When the initial uptake of (tert-butylimido)tris(dimethylamido)tantalum after the inhibitor (dimethylamino)trimethylsilane (100 Pa; a layer with a one-molecule gap in each cell wherever it stays) on bare W(110) versus amorphous Si<sub>3</sub>N<sub>4</sub> with surface densities of 4.3 nm⁻² NH<sub>2</sub> and 4.3 nm⁻² NH (precursor gas at 10 Pa) is calculated with transition-state theory on r2SCAN+rVV10 (no better than guessing on published processes) (remark: this method missed its lab check on sticking probabilities; first steps on ideal surfaces, not a film's selectivity; one patch of a glass that a learned potential made; the slab has a lower form; this approach missed its lab check on selectivity; uptake on W(110) is rough), the log10 of the relative uptake rate on W(110) versus Si<sub>3</sub>N<sub>4</sub> at 150 °C is 1.1.